crystal & case & method & ⟨d(Ga–Cl)⟩ [Å] & number of hydrogen bonds accepted from the solute by outer-shell water molecules & hydrogen-bond number N$_{HB}$ (donor: outer waters, acceptor: solute) \\
\hline
aqueous [GaCl6]³⁻ & octahedral, singlet & B3LYP-D4/C-PCM with 12 explicit outer waters & 2.430 & 0.00 & 11 \\